[WC] orthorhombic Ba₃SnO₄ in Amm2: mean electron mass = 1.12 m_e
[r2SCAN meta-GGA] AgPbSeF in P4/nmm: mean electron mass = 0.71 m_e
[r2SCAN meta-GGA] K2Cd2STeSe in Cm, -0.75% biaxial strain in the (001) plane: mean electron mass = 0.23 m_e
[DFT-LDA] tetragonal BeZnSi₂As₄ in I4̄2m: mean electron mass = 0.16 m_e
[GFN1-xTB (tight binding)] brookite titania in Pbca, under +2.25% shear between [010] and [001] (remark: doubtful): mean electron mass = 2.81 m_e; vs lab value: unstrained TiO2 (anatase, I41/amd): electron mass = 1 m_e (approximate)
[DFT-LDA] tetragonal KSrAs in P4/nmm: mean electron mass = 0.22 m_e
[r2SCAN meta-GGA] monoclinic ordered Sn₂HgS₁.₅Te₁.₅ in Pm, at 4 GPa: mean electron mass = 0.18 m_e
[MVS] trigonal CsHgTlCl₆ in P312, +2% axial strain in the [112̄0] direction: mean electron mass = 1.11 m_e